{"formula": "RbAgSeTe₂", "sg": "#15", "xc": "r²SCAN", "density of electronic states g(E) within roughly 0.4 eV on either side of the Fermi level [states/eV per atom]": 0.206}
{"formula": "NiPt₂Au₉", "sg": "#12", "case": "(001) biaxial strain, ε = +3%", "xc": "MS-B86bl", "density of electronic states g(E) within roughly 0.4 eV on either side of the Fermi level [states/eV per atom]": 0.589}